Simulation summary

| Formula | Case | Method | Remark | Result |
|---|---|---|---|---|
| O-deficient site (V_O) with added N close to the a-Al2O3/a-In3GaZn2O8 interface | 6.7 Å into the amorphous In3GaZn2O8 from interface 2 | HISS | one site in one model; a metastable level in HSE06; the glass itself may hold the carrier; includes a wider rearrangement of the stack; an unsure charge correction; the same calculation in HSE06 missed its lab check | (+4/+3) charge transition level above the a-In3GaZn2O8 VBM 2.27 eV |
| vacant O site near the boundary between non-crystalline HfO2 and non-crystalline In3GaZn2O8 | 1.2 Å into the amorphous In3GaZn2O8 from interface 1 | HSE06 hybrid DFT | one site in one model; one charge is only metastable; the glass itself may hold the carrier; the defect moves or rebonds away from this site; a lower structure may be missing; this method missed its lab check | (+2/+1) charge transition level above the a-In3GaZn2O8 VBM 2.95 eV; (+2/0) charge transition level above the a-In3GaZn2O8 VBM 2.29 eV |